Crystal	Space group	System	Functional	Heat-carrier mean free path (median) [nm]	Median velocity of the phonons responsible for heat conduction [km/s]	Median phonon lifetime (heat-carrying modes) [ps]
LiSr$_{3}$OsO$_{6}$	R-3c	calculated at 300 K	r²SCAN	24	2.9	6.4
MgB4	Pnma	at 300 K	r²SCAN	26	6.4	4.5
Rb$_{2}$Al$_{2}$Sb$_{2}$O$_{7}$	P-3m1	calculated at 600 K	r²SCAN	8.9	2.4	3.7
NaTlNiF$_{6}$	P-31c	calculated at 300 K	r2SCAN+U	10	1.6	6.1
beta-molybdenum monoboride	Cmcm	calculated at 300 K	r²SCAN	89	4.0	23
Ba$_{2}$FeNbO$_{6}$ (BFN)	P6$_{3}$/mmc	calculated at 600 K	r2SCAN+U	14	3.0	3.5
Ga2Se2S	Cc	at 600 K	r²SCAN	38	2.0	17
Nd$_{3}$Au$_{3}$Bi$_{4}$	I-43d	calculated at 600 K	r2SCAN+rVV10	24	1.6	12